Calculated properties

Within PET-OMat-S (machine-learned potential), YSH (P6_3/mmc, no. 194) (-2% biaxial strain in the (11-20) plane) is found to have a lowest Γ-point phonon frequency excluding acoustic modes (imaginary reported as negative) of 128.3 cm-1.